Calculated properties

formula & space group & system & method & density of states within about 0.2 eV of the Fermi level [states/eV per atom] & energy relative to the unstrained cell [meV/atom] & mean in-plane stress, positive in tension [GPa] \\
\hline
In2AlAs2Sb & P-3m1, trigonal & biaxially strained by -0.5% in the (0001) plane & r2SCAN meta-GGA & 0.403 & 0.405 & -0.563 \\